Simulation summary

We ran PBEsol ΔSCF on r2SCAN+rVV10 geometries on a surface Al atom (bonded to 3 O, and to N of the adsorbate; 0.5 Å above the adsorbate-free surface's top heavy atom) beside the adsorbed product of the step SiH3* → SiH2* + H* (earlier: SiH3(NiPr2) dissociates at its bond to NiPr2) on clean (0001) face of Al<sub>2</sub>O<sub>3</sub> in the alpha phase (at a coverage of 0.73/nm²) (remark: its lab check passed, but had no case like this; the product may have lower forms) and found that its XPS chemical shift of Al 2p3/2 from the substrate component is -0.23 eV.
We ran HSE06 ΔSCF on an O atom (bonded to 2 Si at 1.61 to 1.63 Å with an angle of 138°; 3.3 Å from the defect's centre; 1.4 Å into the amorphous SiO2 from the interface) at a Ge dangling bond (backed by two Si and one Ge) (charge 0; spin moment 1 μB; 0.9 Å into the Si0.25Ge0.75 from the interface) in a stack of SiO<sub>2</sub>/relaxed Si<sub>0.25</sub>Ge<sub>0.75</sub>(001) (remark: atoms' shifts narrowly missed their lab check; one small model of the interface; the alloy is an ordered stand-in; the mean of any spin-split line) and found that its O 1s core-level shift (CLS) referenced to the same atom in the defect-free cell is -0.03 eV.
When the F<sub>O</sub>–Mg<sub>Ti</sub> center in antiferrodistortive strontium titanate (charge state -1, at the O site coordinated by 2 Ti (1.96 Å) and 4 Sr (2.76 Å)) is calculated with r²SCAN (remark: such values missed their lab check, which had only other elements), the mean initial-state Sr 3d binding energy shift of 2 atoms at 2.9 Å from the defect centre, relative to the pristine crystal is 0.13 eV, the strontium 3d initial-state core-level shift (CLS) in binding energy with respect to the pristine crystal, for the one atom with the lower value among 2 inequivalent types 3.0 Å from the center of the defect is -0.01 eV, the initial-state ΔE<sub>B</sub>(Sr 3d) w.r.t. perfect crystal (one atom at r = 3.0 Å from defect center, higher-valued of 2 site types at this r) is 0.05 eV, the initial-state ΔBE(Ti 2p) vs. defect-free crystal (single atom at r = 3.1 Å from defect center) is -0.15 eV, the initial-state ΔBE(Ti 2p) vs. defect-free crystal (single atom at r = 3.9 Å from defect center) is -0.28 eV and the initial-state ΔBE(Ti 2p) vs. defect-free crystal (single atom at r = 4.0 Å from defect center) is -0.27 eV.
We ran RPBE on r2SCAN geometries on Ir at an Ta site in a-TaN (mean of the per-site values) (remark: not checked against measurements; a learned potential made the glass; only 1 site gave a value; sites were chosen for an easy hop of the host's atom) and found that its binding energy of the solute–V_Ta pair at neighbouring sites (positive = bound) is -0.41 eV and its vacancy-mechanism activation energy referenced to Ta self-diffusion, ΔE<sub>m</sub> − E<sub>b</sub> with E<sub>b</sub> positive for attraction is -0.87 eV.
We ran HSE on O on N's site with added H near the interface of pseudomorphic Al0.25Ga0.75N on GaN(0001) (3.4 Å into the Al0.25Ga0.75N from interface 1, the Ga face, (0001), of GaN against Al0.25Ga0.75N) (remark: one site in one model; this method missed its lab check) and found that its isotropic Ga-69 hyperfine coupling constant of the atom with the largest spin density, charge state +1 is 1340.4 MHz.
We ran rev-vdW-DF2 on the band of the Hf-Cl stretch of Cl bonded to Hf (mixed with the skeletal bend at Hf bonded to two Cl and three O; 2 modes per cell) at the reacting site before the step (O)2HfCl2* + H2O → (O)2HfCl(OH)* + HCl (earlier: HfCl4 binds at O-H and loses Cl as HCl, then the grafted group loses Cl as HCl to another O-H) on hydroxylated (-111) surface of monoclinic HfO<sub>2</sub> with 2.3 terminal OH/nm² and 2.3 bridging OH/nm² (supercell cross-section 1.3 nm²) (remark: not checked against measurements; less sure, as it couples to atoms that were held) and found that its IR band intensity per simulation cell (electric field along the surface normal) is 33 km/mol.
We ran harmonic transition-state theory on optB88-vdW//rev-vdW-DF2 on decomposition of adsorbed CHCCHCHCCH<sub>2</sub>C to adsorbed CHCCHCHC and adsorbed CH<sub>2</sub>C on the Ir(100) surface (remark: the same calculation in rev-vdW-DF2 missed its lab check on barriers) and found that its log10 k<sub>f</sub>(200 °C) in s⁻¹ is 2.8, its log10 k<sub>f</sub>(300 °C) in s⁻¹ is 4.7, its log10 k<sub>f</sub>(400 °C) in s⁻¹ is 6.1 and its log10 of the backward rate constant in site⁻¹ s⁻¹ at 300 °C and unit coverages is 5.4.
We ran r2SCAN molecular dynamics on the recoil ejection of GeCl2 from the surface of initially clean Ge(100)-p(2×2) (asymmetric dimers) with 12.5 Cl/nm² added (surface-normal impulse toward the vacuum on all of GeCl<sub>2</sub>, linked to the slab by 2 Ge–Ge bonds, its Ge located 1.46 Å below the uppermost atom, 1.28 nm² cell at 0 K) (remark: not checked against measurements) and found that its est. post-escape outward K.E. of GeCl<sub>2</sub> (recoil energy 3.313 eV) is 0.07 eV and its est. post-escape outward K.E. of GeCl<sub>2</sub> (recoil energy 3.495 eV) is 0.28 eV.
When SiH2CH3 adsorbed on Si-terminated tetragonal MoSi2(112) precovered with 16.9 Si per nm² (1.24 nm² cell) is calculated with RPBE//rev-vdW-DF2 (remark: the same calculation in rev-vdW-DF2 missed its lab check on clean surfaces; the surface itself rearranges; the layer rearranges into a lower form than its reference), the energy of formation from CH<sub>4</sub>(g), SiH<sub>4</sub>(g) and H<sub>2</sub>(g) is 0.11 eV and the ΔE<sub>ads</sub> relative to the clean surface (positive = weaker adsorption) is 0.27 eV.
We ran rev-vdW-DF2 on SiH<sub>2</sub>OCH(CH<sub>3</sub>)<sub>2</sub> adsorbed on the Si/Ti termination of Ti<sub>5</sub>Si<sub>3</sub>(0001) (remark: the program warned about an electronic state) and found that its net QTAIM charge on the adsorbate is -0.69 e, its work function shift on adsorption at 1 adsorbate per 1.44 nm² is -0.49 eV and its maximum harmonic vibrational wavenumber of the adsorbate is 3022 cm-1.
We ran r²SCAN on wurtzite ZnO with 8.33% Ca on the cation sublattice (uniform switching path through layered-hexagonal, (0001) film, ε<sub>biax</sub> = -1%, one quasirandom Zn<sub>44</sub>Ca<sub>4</sub>O<sub>48</sub> cell) (remark: the same calculation in r2SCAN+rVV10 missed its lab check; real films switch at far lower fields) and found that its intrinsic switching field from the maximum slope of the energy path, forward is 31.7 MV/cm and its intrinsic coercive field from the maximum slope of the switching path, backward is 31.6 MV/cm.
We ran ωB97M-V//r2SCAN+rVV10 on the etch step (*O)2Si(OH)2 + HF(g) + HF(g) → (*O)SiF(OH)2 + *OH + HF(g) (HF breaking the Si-O back bond, with a second HF as the proton's relay) on amorphous SiO<sub>2</sub> surface bearing 4.1 OH per square nanometre (at one SiO₄ unit with initial-state Si–O distances of 1.60, 1.63, 1.64 and 1.64 Å, lateral cell area 1.45 nm²) (remark: not checked against measurements; one patch of a glass that a learned potential made; one site of one small amorphous model; the surface is metastable, as it has a lower form) and found that its E<sub>ads</sub> of both molecules together before reaction (negative if bound) is -1.34 eV, its reaction energy ΔE = E(separated products) − E(separated reactants) is -0.42 eV, its ΔE (separated reactants → separated products, best site) is -0.76 eV and its reaction energy from the separated reactants to the adsorbed products, before desorption is -0.69 eV.